MS1 run on In6PBi2Sb3 in Cm, +2% uniaxial strain along [001] finished: electronic density of states near the Fermi level (within about 0.4 eV) = 0.089 states/eV per atom
PET-OMAD-S (machine-learned potential) run on Ti5Ir in P4/mmm finished: Debye temperature from elastic constants = 322.6 K
DFT-PBEsol run on Zr3TiSb2As2 in P-6m2, P3m1 atomic arrangement with 15% mixed pairs finished: volume = 20.9 Å³/atom
DFT-r2SCAN run on NbZrN2 in P-6m2 finished: electronic density of states near the Fermi level (within about 0.2 eV) = 0.375 states/eV per atom